Calculated properties

| Compound | Symmetry | Case | Method | Remark | γ_surf [J m⁻²] |
|---|---|---|---|---|---|
| La₂ZnIn | P4/mmm, tetragonal | (110) facet, 5.3 Å slab | HSE12 | doubtful: it includes the strain energy of another functional's geometry | 0.9 |
| Zr₄CoGa | P4/mcc, tetragonal | (101) facet, 6.2 Å slab | r2SCAN | - | 1.8 |
| WPd₁₂ | Im-3, cubic | (001) facet, 11.0 Å slab | HSEsol | doubtful: it includes the strain energy of another functional's geometry | 1.9 |
| CoNi₂Al₄ | R-3m, rhombohedral | (0001) facet, 19.4 Å slab | MACE-MPA-0 (machine-learned potential) | - | 1.6 |
| ScAlO₃ | P2₁/m, monoclinic | (010) facet, 8.1 Å slab | MACE-MPA-0 (machine-learned potential) | - | 1.5 |
| Cd2HgSSe2 | I-4m2 | (100) surface, 8.5 Å film | SCAN | doubtful: it includes the strain energy of another functional's geometry | 0.3 |
| Fe₅Al₂ | R-3m, rhombohedral | (0001) facet, 11.6 Å slab | HSE06 | doubtful: it includes the strain energy of another functional's geometry | 2.2 |
| CaNi2In2 | C2/m | (110) surface, 11.1 Å film | MACE-MPA-0 (machine-learned potential) | - | 0.9 |
| Ti₅ZnSb₂ | I4/mcm, tetragonal | (101) facet, 11.4 Å slab | MACE-MPA-0 (machine-learned potential) | - | 1.4 |
| Mn₃Co₇ | P4/mmm, tetragonal | (101) facet, 7.2 Å slab | PET-OMat-S (machine-learned potential) | not the ground state | 2.6 |
| Cu₂V₂O₇ | Fdd2, orthorhombic | (010) facet, 5.1 Å slab | r2SCAN | not the ground state | 0.5 |
| WNi₃ | P6₃/mmc, hexagonal | (0001) facet, 6.3 Å slab | LDA | doubtful: it includes the strain energy of another functional's geometry | 3.0 |